DFT results

Within r²SCAN+rVV10, CF4 on a (2×1)-O overlayer at threefold hollows on Mo(110), θ_O = 1/2 ML (molecular adsorption, coverage 0.89 nm⁻²) is found to have a minimum nonbonded F(ads)···Mo(surf) distance of 3.33 Å and a largest Δr(C–F) upon adsorption of 0.008 Å.